At the PET-MAD-S 1.6 (machine-learned potential) level, Ba4SrAl9 [R3m] shows a formation energy from the elements of -0.30 eV/atom.
According to r2SCAN, Cu2Ag4GaSn [Amm2] has a formation energy from the elements of 0.08 eV/atom.
At the optB88-vdW level, Hf2ZrSe3Te3 [Cm] shows a formation energy from the elements of -1.18 eV/atom.
At the PBEsol level, HfSnSe4 [Pc] shows a formation energy from the elements of -0.72 eV/atom.
At the MACE-MPA-0 (machine-learned potential) level, TaW2ZrSeS7 [Pm] (remark: doubtful: it includes the strain energy of another functional's geometry) shows a formation energy from the elements of -0.93 eV/atom.
At the PBE+D3(BJ) level, ordered Zr0.5Ti0.5Se2 [P2/m] shows a formation energy from the elements of -1.21 eV/atom.
According to r2SCAN, ordered AlP0.5As0.5 [R3m] (remark: doubtful: it includes the strain energy of another functional's geometry) has a formation energy from the elements of -0.68 eV/atom.
At the PBE level, Ca2Ir2SO5 [Cm] shows a formation energy from the elements of -1.47 eV/atom.
According to PBEsol, Ba2TiNbO6 [P4/mmm] has a formation energy from the elements of -3.11 eV/atom.
According to PBE, Cd2ZnTe3 [I-4m2] has a formation energy from the elements of -0.45 eV/atom.
At the PBE+D2 level, MgZnSi2N4 [Pc] (remark: doubtful: it includes the strain energy of another functional's geometry) shows a formation energy from the elements of -1.10 eV/atom.
At the r2SCAN level, MgCdZn2Si2O8 [C2/m] shows a formation energy from the elements of -2.32 eV/atom.